Simulation summary

## ZnTe, carbon incorporated on the zinc sublattice, neutral charge state
r2SCAN results
nearest-neighbor C–Te distance (4 Te atoms): 2.46 angstrom
C–Te bond-stretching force constant (4 nearest Te neighbours): 2.1 eV/Å²